Calculated properties

r²SCAN+rVV10 run on ZnBe₂Te₃ in Cc, No. 9, (010) surface plane finished: semilocal EA = 3.07 eV, ionization potential (semilocal DFT) = 5.39 eV
hybrid DFT (HSE06) run on Ag₂PbO₂ in C2/c, No. 15 finished: calculated band gap = 2.25 eV
hybrid DFT (HSE06) run on TiNbSbO6 in P-1 finished: formation energy = -2.49 eV/atom
RPBE run on TbMn₆Ge₆ in P6/mmm, No. 191, (10-10) surface plane finished: *CO adsorption energy ΔE from RPBE = -1.58 eV, *COOH adsorption energy ΔE from RPBE = -1.51 eV, CO adsorption energy minus COOH adsorption energy using the RPBE functional = -0.07 eV
DFT (r2SCAN) run on HfGeTe in P4/nmm finished: net spin moment = 0.00 Bohr magnetons per atom
DFT (r2SCAN) run on Ca₃ZnMnO₆ in R-3c, No. 167, (21-31) surface plane finished: surface energy = 1.38 J m-2
DFT (r2SCAN) run on Be₃₅WSe₃₆ in P3m1, No. 156 finished: mean atomic volume = 17.5 Å³ per atom
DFT (r2SCAN) run on Ge₁₅TaTe₈Se₈ in P1, No. 1, (10-1) surface plane finished: surface energy = 0.17 J m-2
GW (G₀W₀@HSE06) run on ZnInAsSe in R3m, start: HSE06 finished: calculated band gap = 1.39 eV
r²SCAN+rVV10 run on Pr2NBr2Cl in Ibam finished: formation energy = -2.24 eV/atom
DFT (r2SCAN) run on Bi3ScO6 in Ia-3 finished: crystallographic density D_x = 8.09 g/cm3, decomposition energy (negative if stable) = 123 meV per atom, cohesive energy E_c = 4.60 eV/atom
DFT (r2SCAN) run on LaAsP₄ in P2₁/m, No. 11 finished: mean atomic volume = 23.1 Å³ per atom
vdW-DF-cx run on ZrMoO₄ in I4₁/amd, No. 141 finished: net spin moment = 0.00 Bohr magnetons per atom
DFT (r2SCAN) run on Mg2Pt5Ge in Cmmm, (221) surface (remark: on (221), with the saddle 0.03 eV below the gas) finished: r2SCAN E_act for surface dissociation of H₂O (gas-phase initial state) = 0.00 eV
DFT (r2SCAN) run on Sr₂Zn₅Si₃ in P4mm, No. 99 finished: net spin moment = 0.00 Bohr magnetons per atom
r²SCAN+D4 run on Sb₄SeS₂ in R-3m, No. 166, (11-23) surface plane finished: surface energy = 0.41 J m-2
a search for hops corrected in HSE06 (with a learned potential, which alone relaxed some or all structures) run on CaGa2O4 in P21 finished: HSE06 migration barrier of interstitial Cu along the lowest-energy path = 1.333 eV
DFT (r2SCAN) run on CdAl4As4S in Cm finished: crystallographic density D_x = 3.96 g/cm3, decomposition energy (negative if stable) = -8 meV per atom, cohesive energy E_c = 3.66 eV/atom
DFT (r2SCAN) run on TlCu4S3 in P4/mmm, (001) surface finished: WF = 3.61 eV
DFT (r2SCAN) run on β-Cu₂HgI₄ in I-42m, No. 121 finished: crystallographic density D_x = 5.93 g/cm3, decomposition energy (negative if stable) = 3 meV per atom, cohesive energy E_c = 2.17 eV/atom; vs measured: density = 6.116 g/cm³ (tetragonal (red))
DFT (r2SCAN) run on Nd₃CuGa₃ in C2/m, No. 12, (20-1) surface plane finished: WF = 2.94 eV
r²SCAN+U run on Fe₈VO₄(PO₄)₇ in P1, No. 1 finished: formation energy = -2.15 eV/atom
r²SCAN+rVV10 run on NiAs-type PtBi in P63/mmc finished: formation energy = -0.27 eV/atom
r²SCAN+rVV10 run on Pd₂BiTe in P-6m2, No. 187, (11-22) surface plane finished: surface energy = 0.79 J m-2
DFT (r2SCAN) run on BaAg₂GeS₄ in I-42m, No. 121, (101) surface plane finished: surface energy = 0.47 J m-2
r²SCAN+rVV10 run on D019 Ti3In in P63/mmc finished: mean atomic volume = 17.8 Å³ per atom
DFT (r2SCAN) run on Li₅Ga₄ in P-3m1, No. 164 finished: crystallographic density D_x = 3.91 g/cm3, decomposition energy (negative if stable) = -4 meV per atom, cohesive energy E_c = 2.50 eV/atom, density of states at the Fermi level = 0.13 per eV per atom; vs measured: density = 3.8 g/cm³ (trigonal, X-ray diffraction)
HSE06+D3 run on HgGaSbTe in R3m, No. 160 finished: net spin moment = 0.00 Bohr magnetons per atom
DFT (r2SCAN) run on CdGa₄Sb₄Se in R3m, No. 160, (11-20) surface plane finished: ΔE_ads of undissociated CH₄ at the r²SCAN level = -0.09 eV
r²SCAN+rVV10, harmonic run on MgB in R-3m finished: r2SCAN wavenumber of the lowest Γ-point optical phonon (negative when imaginary) = 204 cm-1, highest Γ-point phonon frequency without LO-TO splitting (r2SCAN) = 636 cm-1, lowest cell-doubling phonon frequency (r2SCAN, negative if imaginary) = 64 cm-1, r2SCAN imaginary soft-mode frequency (most negative value, 0 if none) = 0 cm-1, maximum phonon energy ħω_max (r²SCAN) = 860 cm-1, mean phonon wavenumber at the r²SCAN level = 422 cm-1
DFT (r2SCAN) run on Hf₄C₃ in C2/m, No. 12 finished: crystallographic density D_x = 12.48 g/cm3, decomposition energy (negative if stable) = 13 meV per atom, cohesive energy E_c = 7.87 eV/atom, density of states at the Fermi level = 0.29 per eV per atom
DFT (r2SCAN) run on BaAu3Bi3 in P63/m, (0001) surface finished: surface energy = 0.35 J m-2